We ran PBEsol (partly with r2SCAN force constants) + T-matrix and Boltzmann transport on a Pb_Zn center in indium gallium zinc oxide in R3m (ordered model, q = +2, n_def = 1×10²⁰ cm⁻³, without phonon-carrier scattering) (remark: the same calculation in r2SCAN missed its lab check on dopants that give free carriers; the defect's scattering is probably a little low; the real, disordered material conducts heat much less well) and found that its average phonon-defect scattering rate at 0.5 THz due to force-constant changes only is 0.023 ns⁻¹, its average phonon-defect scattering rate at 1 THz due to force-constant changes only is 0.36 ns⁻¹, its average phonon-defect scattering rate at 1.5 THz due to force-constant changes only is 2.6 ns⁻¹, its average phonon-defect scattering rate at 2 THz due to force-constant changes only is 8.8 ns⁻¹, its average phonon-defect scattering rate at 3 THz due to force-constant changes only is 49 ns⁻¹ and its average phonon-defect scattering rate at 4 THz due to force-constant changes only is 35 ns⁻¹.